Simulation summary

Crystal	Symmetry	System	Functional	Remark	Result
diamond-cubic Ge	Fd-3m	Al–S complex (Al_{Ge}–S_{Ge}), at the measured lattice, charge 0, spin 1/2, about C3v symmetry, nucleus: Ge with 3 Ge at 2.45 to 2.46 Å and 1 S at 2.51 Å, with the most spin, mean of 3 alike	HSE06	the cell is far too small for this state; sensitive to the k-mesh	integrated spin magnetization in the atom's Voronoi volume 0.130 electrons; local s-channel spin population (PAW-sphere projection) 0.015 electrons; l = 1 component of the spin population in the atom's PAW sphere 0.059 electrons
InAl3P4	P-43m	Sb at the In position (Sb_{In}), an ordered alloy	HSE06	the host's gap may be too narrow	trap level Et − Ev (2+/1+) 1.26 eV; trap depth Ec − Et (2+/1+) 1.14 eV; trap level Et − Ev (1+/0) 1.66 eV; donor ionization energy (1+/0) 0.74 eV
2H-MoS2	-	C at the S position (C_{S}), net spin 0 μB at charge 0 and 1 μB at charge -1	r²SCAN	such values missed their lab check	emission linewidth at 0 K for electron capture by the 0 charge state 0.15 eV; full width at half maximum of the emission band at 0 K for hole capture at charge -1 0.11 eV
amorphous In-Ga-Zn-O (In:Ga:Zn = 5:1:3)	-	O atom (of those within 4 Å) whose 1s level changes most at interstitial H (charge -1)	HSE06 ΔSCF on r2SCAN geometries	not checked against measurements; a learned potential made the glass; without the cell's charged background, about 0.2 eV higher per unit of positive charge; some sites include a lasting rearrangement of the glass; most sites probably have a lower form	O 1s BE shift vs. the defect-free film's O mean (average of 24 sites) -0.40 eV; XPS binding-energy shift of O 1s from the oxygen average in the defect-free film (lowest value among 24 sites) -0.98 eV; maximum ΔEB(O 1s) over 24 sites, referenced to the mean for O in the defect-free film 0.43 eV; chemical shift of the O 1s binding energy with respect to its average in the defect-free film, averaged over the 3 O atoms bound to 2 In and 1 Zn -0.69 eV; chemical shift of the O 1s binding energy with respect to its average in the defect-free film, averaged over the 5 O atoms bound to 2 In and 2 Zn -0.54 eV; chemical shift of the O 1s binding energy with respect to its average in the defect-free film, averaged over the 3 O atoms bound to 3 In and 1 Zn -0.69 eV
amorphous Al2O3 with 7.2 OH per nm²	-	O atom (bonded to C and Ti, and to Al of the surface; O-C 1.44 Å, O-Ti 1.99 Å, O-surface Al 1.89 Å) of intact adsorbed Ti(OiPr)4, coverage 0.45 per nm²	HSE06 ΔSCF on r2SCAN+rVV10 geometries	its lab check passed, but had no case like this; one small patch, and a learned potential made the glass; the surface is metastable, as it has a lower form; a bond of the surface opens	O 1s BE (vs. E_vac of the adsorbate-free surface, one-point calibration to experiment) 536.84 eV; oxygen 1s core-electron binding energy shift (ΔCEBE) from the same level in the substrate 0.85 eV
diamond (C)	-	Li at a substitutional site (Li_{C}), net spin 3 μB at charge 0 and 2 μB at charge -1	HSE06	the spin is unsure; such values missed their lab check	Franck–Condon shift dFC in charge state 0, from the geometry of charge state -1 0.18 eV; Huang–Rhys factor for lattice relaxation after the charge-state change -1 → 0, evaluated in charge state 0 2.0; effective phonon energy ħΩ in charge state 0, along the 0/-1 configuration coordinate 90 meV; Franck–Condon shift dFC in charge state -1, from the geometry of charge state 0 0.18 eV; Huang–Rhys factor for lattice relaxation after the charge-state change 0 → -1, evaluated in charge state -1 2.0; effective phonon energy ħΩ in charge state -1, along the 0/-1 configuration coordinate 91 meV
α-quartz SiO2	P3221	Ge–Mg complex (Ge_{Si}–Mg_{Si}), charge -1, spin 1/2, about C1 symmetry, nucleus: Si with 4 O at 1.61 to 1.62 Å, 5.78 Å from the atom with the most spin	HSE06	HSE06, which gave the structure, may spread the hole too far; the isotropic part lacks core polarization	²⁹Si isotropic hf coupling (Axx + Ayy + Azz)/3 1.06 MHz; ²⁹Si anisotropic hyperfine parameter b (with A∥ = a + 2b) -0.22 MHz
rutile (TiO2)	-	Mg–Mg complex (Mg_{Ti}–Mg_{Ti}), charge -1, spin 1/2, about C1 symmetry, nucleus: O with 1 O at 1.32 Å, 1 Mg at 2.07 Å and 1 Ti at 2.16 Å, with the most spin	DD-PBE0 on HSE06 geometries	this charge is never the stable one; the sign means little, as η is near 1	¹⁷O quadrupole coupling constant -14.0 MHz
monoclinic Ga2O3	-	Ca–In complex (Ca_{Ga}–In_{Ga}), charge 0, spin 1/2, on the Ga site with 6 O at a mean 2.00 Å and the Ga site with 6 O at a mean 2.00 Å, about C1 symmetry, nucleus: O with 3 Ga at 1.86 to 1.95 Å, 2.76 Å from the atom with the most spin	HSE06	-	l = 1 component of the spin population in the atom's PAW sphere 0.036 electrons
HfZrO4	P-1	Ar at an interstitial site (Ar_{i}), an ordered alloy	r2SCAN with HSE06 band edges	the carriers may be the host's own; a lower state may be missing; a further charge may be stable	highest stable charge state 2 e; lowest charge state that is stable 0.00 e
ferroelectric orthorhombic HfO2	-	C–Sc complex (C_{O}–Sc_{Hf}), in its lowest form at each charge	r²SCAN	not checked against measurements	relaxation volume for q = +2, EF at the VBM 4.7 Å3; Ω_rel for q = +2 with EF at the conduction-band minimum 8.3 Å3
cubic Y2O3	Ia-3	interstitial H next to interstitial O, charge 0, spin 1/2, about C1 symmetry, nucleus: O with 4 Y at 2.25 to 2.30 Å, 2.77 Å from the atom with the most spin	r2SCAN on HSE06 geometries	this charge is never the stable one; in a test radical the isotropic part was over 25% off the all-electron value	¹⁷O isotropic hyperfine coupling constant -8.98 MHz; ¹⁷O anisotropic HFCC A_aniso (A∥ = A_iso + 2A_aniso) -6.90 MHz
dimerized Si(100)-(2×1) with one terminal Si-H bond per dimer atom	-	etch step (*Si)2(*SiH)SiH + Br(g) → (*Si)2(*SiH)Si• + HBr(g) (Br• taking H), 1.18 nm² cell	rev-vdW-DF2//r2SCAN+rVV10	not checked against measurements; the product is barely a minimum	desorption energy of the gas-phase product 0.35 eV
monoclinic ZrO2	-	Ga–Ga complex (Ga_{Zr}–Ga_{Zr}), in its lowest form at each charge	DD-r2SCAN	not checked against measurements	relaxation volume for q = -2, EF at the VBM 0.4 Å3; Ω_rel for q = -2 with EF at the conduction-band minimum -0.2 Å3; biaxial strain coefficient of the formation energy ((001) plane, tensile strain positive) in charge state -2, Fermi energy at the valence-band maximum 165 meV/%; formation energy change per unit tensile strain under [100] uniaxial stress, q = -2, EF at the valence band maximum -62 meV/%
Al(N(CH3)2)3 adsorbed on Al-terminated RuAl(100) precovered with 1.9 (EtCp) per nm²	-	1.61 nm² cell	r2SCAN+rVV10//rev-vdW-DF2	the same calculation in rev-vdW-DF2 missed its lab check on clean surfaces; the layer rearranges into a higher form than its reference, and a lower one may exist; the layer has a lower arrangement that the search missed; the search may have missed a lower arrangement of the layer	E_ads (negative if bound) -2.33 eV; change in adsorbate binding energy from the clean surface (positive = weakened, negative = strengthened) 0.79 eV
polar orthorhombic (Pca21) ZrO2 with La on 6.25% of the cation sites and compensating vacancies on 1.56% of the O sites	-	(001) film at -1% biaxial strain, one quasi-random Zr30La2O63 cell, uniform polarization reversal with the polar and spacer layers swapping roles	r²SCAN	the same calculation in r2SCAN+rVV10 missed its lab check; real films switch at far lower fields	homogeneous-switching coercive field from the path's steepest slope, forward 8.2 MV/cm; homogeneous-switching coercive field from the path's steepest slope, backward 2.2 MV/cm
heavily germanium-doped AlSb (F-43m, 1.1×10²¹ dopant atoms/cm³ on 6.25% of the aluminum sites)	-	periodic array of neutral dopants, at the undoped r2SCAN+rVV10 lattice, no spin-orbit coupling	HSE06 on r2SCAN geometries	not checked against measurements; its carriers are neither clearly free nor bound	calculated majority-spin in-gap impurity band centroid above the valence band edge 1.26 eV; calculated E_min − E_VBM for the majority-spin impurity band in the gap 0.80 eV; calculated top of the spin-up (majority) in-gap impurity band, referenced to the valence band top 1.37 eV; occupation of the spin-up (majority) impurity band in the bandgap 76 %; weight of the majority-spin in-gap impurity states on the Ge site 21 %; weight on the first coordination shell of Ge of the majority-spin impurity band (IB) within the bandgap 48 %
MgZn3Se4	P-43m	Ti on Mg's site, an ordered alloy, with the pure elements as reservoirs	HSE06	a hybrid suits this metal reservoir poorly; not checked against measurements	formation energy (EF = Eg/2) 0.54 eV; favoured charge state with the Fermi energy at the middle of the band gap 1 e; formation energy in the +2 charge state with the Fermi level at the valence band maximum -1.26 eV; formation energy in the +1 charge state with the Fermi level at the valence band maximum -0.78 eV; formation energy in the 0 charge state with the Fermi level at the valence band maximum 0.78 eV
clean (111) surface of copper	-	O atom (bonded to C and Si; one of 2 alike) of intact adsorbed SiPh(OMe)3, coverage 0.67 per nm²	r2SCAN ΔSCF on r2SCAN+rVV10 geometries	its lab check passed, but had no case like this; the hole is probably overscreened in this small cell; a charge-transfer final state, so the main line may lie higher	binding energy of the O 1s photoemission line (zero at the Fermi level, calibrated using one measured line) 533.20 eV
the reaction Mo(CH2CHCHCH2)2* → Mo(CH2CHCHCH2)(CH2CHCCH2)* + H* on Mo(110)	-	-	harmonic transition-state theory on rev-vdW-DF2	this method missed its lab check on barriers	log10 kf(200 °C) in s⁻¹ 8.1; log10 kf(300 °C) in s⁻¹ 9.0; log10 kf(400 °C) in s⁻¹ 9.6; log₁₀(k_−1/s⁻¹), reverse step, per site with θ = 1 for each reacting adsorbate, T = 300 °C 5.7
amorphous In3GaZn2O8 with an amorphous Al2O3 overlayer	-	Al atom (bonded to 4 O at 1.73 to 1.83 Å; 2.4 Å from the defect's centre; 0.8 Å into the amorphous Al2O3 from the interface) at an O vacancy with added H (charge +3; 1.2 Å into the amorphous In3GaZn2O8 from the interface) in a stack	HSE06 ΔSCF	atoms' shifts narrowly missed their lab check; one small model of the interface; includes a wider rearrangement of the stack; atoms move off their sites; the passivant doesn't stay bonded at the defect; the frozen core made Al's shifts 12% off in test molecules	ΔBE (Al 2p, same atom, with defect minus without) 2.06 eV
amorphous In-Ga-Zn-O (In:Ga:Zn = 3:2:1)	-	Ga atom (bonded to 4 O; 3.78 Å from the defect) at an O vacancy holding two H (charge +2; as one H on metal and a hydroxyl; the missing O was bonded to 1 In, 1 Ga and 1 Zn; nearest metals Zn at 1.9 Å, Ga at 1.9 Å, In at 2.3 Å, Ga at 3.3 Å and In at 3.7 Å)	HSE06 on r2SCAN geometries	such values missed their lab check; a learned potential made the glass	⁷¹Ga quadrupolar coupling constant C_Q 22.3 MHz
substitutional Sn on Ni sites at the (011) twin boundary of MnP-type NiSi	-	substituting for Ni 3.1 Å from the boundary plane, one solute atom per 0.66 nm²	r²SCAN	not checked against measurements	segregation energy from substitutional solution in the NiSi bulk (negative when the solute is bound) -0.19 eV
TiO2-ended tetragonal SrTiO3(001) after HF adsorption at 5.0 per nm² on the bare surface	-	1.21 nm² cell	HSE06//r2SCAN+rVV10	a rebuilt layer, which a real surface needn't reach	highest occupied energy level in the top half of the slab with respect to vacuum -7.49 eV; conduction band edge of the slab's upper half on the absolute (vacuum) scale -3.92 eV